Crystal & Symmetry & System & Theory & Remark & Surface energy [J/m²] \\
\hline
FeSi-type ZrSb (201) surface & - & - & r²SCAN+rVV10 & - & 1.4 \\
ZnNb3S6 & P6322 & (0001) surface & DFT-r2SCAN & - & 0.5 \\
famatinite Cu3SbS4 & I-42m & (110) surface & DFT-r2SCAN & - & 0.3 \\
Zn2SiSe4 & I-42m & (101) surface & r²SCAN+rVV10 & - & 0.4 \\
In3Pd2La3 (20-21) surface & P-62m, no. 189 & - & DFT-r2SCAN & - & 0.9 \\
InPt5P (111) surface & P4/mmm, no. 123 & - & DFT-r2SCAN & - & 1.5 \\
Ga2Ca3O6 (10-11) surface & R-3m, no. 166 & - & r²SCAN+rVV10 & - & 1.0 \\
Ag8Se & I4/mmm & (211) surface & r²SCAN+rVV10 & - & 1.1 \\
NaCs2SbCl6 double perovskite (110) surface & Fm-3m, no. 225 & - & r²SCAN+rVV10 & - & 0.3 \\
Zn3Rb2S4 (112) surface & Ibam, no. 72 & - & DFT-r2SCAN & - & 0.4 \\
NiAsO3 (0001) surface & P-31m, no. 162 & - & DFT-r2SCAN & - & 0.5 \\
Nb7Sr6O21 (13-41) surface & R-3, no. 148 & - & DFT-r2SCAN & - & 1.3 \\
BeSiSb2 (116) surface & I-42d, no. 122 & - & DFT-r2SCAN & - & 0.8 \\
AlHf3O (010) surface & Cmcm, no. 63 & - & DFT-PBEsol & - & 1.7 \\
tetragonal tungsten bronze Nb5Ba3O15 (001) surface & - & - & DFT-r2SCAN & - & 1.0 \\
ordered HgSe0.25S0.75 (100) surface & P-43m, no. 215 & - & DFT-r2SCAN & - & 0.2 \\
Ca5Sn3O & I4/mcm & (001) surface & DFT-r2SCAN & - & 0.8 \\
SnNi2Y2 (112) surface & Immm, no. 71 & without spin polarization & r²SCAN+rVV10 & - & 1.3 \\
SnCdAg2Te4 (103) surface & I-4, no. 82 & - & DFT-r2SCAN & - & 0.3 \\
Al3Ru (112) surface & P42/mnm, no. 136 & - & DFT-r2SCAN & - & 1.8 \\
MnMgPF (001) surface & P4/nmm, no. 129 & - & DFT-r2SCAN & perhaps lowered by a distortion & 1.2 \\
orthorhombic tantalum(V) nitride (110) surface & - & - & DFT-r2SCAN & - & 1.2 \\
NiZn4 & P213 & (221) surface, no spin & DFT-r2SCAN & - & 1.3 \\
Cr6O11 & P-1 & (103) surface & DFT-r2SCAN & - & 1.2 \\
Mo3Nb4Ti (113) surface & P4/mmm, no. 123 & - & DFT-r2SCAN & - & 2.7 \\
ZnSnN2 (zinc tin nitride) & P3m1, no. 156 & (10-12) surface plane & DFT-r2SCAN & - & 1.5 \\
MgPd2Sb & Fm-3m & (331) surface & DFT-r2SCAN & perhaps lowered by a distortion & 0.9 \\
Hg2Tl5Te5 (11-1) surface & C2/m, no. 12 & - & r²SCAN+rVV10 & - & 0.3 \\
Pt4Sr2As3 (001) surface & I-4m2, no. 119 & - & DFT-r2SCAN & - & 0.9 \\
Ni2CoMg4C5 (001) surface & P-1, no. 2 & - & r²SCAN+rVV10 & - & 0.9 \\
In3AsSe3 (20-1) surface & Cm, no. 8 & - & r²SCAN+rVV10 & may be polar & 0.6 \\
BiIn2Ca (110) surface & P4/mmm, no. 123 & - & r²SCAN+rVV10 & - & 0.7 \\